DFT results

At the DFT-HSE06 level, ordered Si$_{0.5}$Ge$_{0.25}$Sn$_{0.25}$ in No. 160 shows a computed band-gap energy of 0.51 eV.
At the HSEsol level, MgCdHgTe$_{3}$ in No. 44 shows a computed widest band gap in the vicinity of the Fermi level of 1.297 eV and a computed E$_{gap}$ (HOMO-LUMO) of 1.297 eV.
According to DFT (LDA), BiSbSeTe2 in R3m has a lowest ω$_{opt}$(Γ) (< 0 if imaginary) of 48.94 cm^-1.
According to DFT-PBE, Zr substituting for Ti in TiCoGa5 in P4/mmm (1 in 4) has a unit-cell parameter a of 4.101 Å, a unit-cell parameter c of 6.568 Å, an average nearest-neighbor distance at the 14-coordinate dopant site of 2.942 Å and a relative change in volume per atom of 1.426 %.
In the lab, IrO2 (tetragonal, P42/mnm) shows a density of 11.66 g/cm³. According to DFT-r2SCAN, IrO$_{2}$ in No. 205 has a unit-cell parameter a of 4.881 Å, a density ρ of 12.81 g/cm3, an average nearest-neighbour interatomic distance of 1.997 Å and a minimum interatomic distance of 1.997 Å.
At the DFT-PBE level, HfNb$_{2}$C$_{3}$(100) surface in No. 12 (14.4 Å slab) shows an average nearest-neighbour interatomic distance of 2.205 Å, an extent of the slab's atomic coordinates along the surface normal of 12.69 Å and a minimum interatomic distance of 2.110 Å.
At the DFT-r2SCAN level, HfTiGeSi3 in C2 shows a unit-cell parameter a of 4.967 Å, a cell length b of 8.526 Å, a unit-cell parameter c of 5.032 Å, a density ρ of 6.854 g/cm3, an average nearest-neighbour interatomic distance of 2.601 Å and a β (conventional cell) of 119.4 °.
At the PBE0@PBE level, a sheet of In6Se5S in Cm (2 layers) (remark: doubtful) shows a VBM depth below vacuum of 6.47 eV.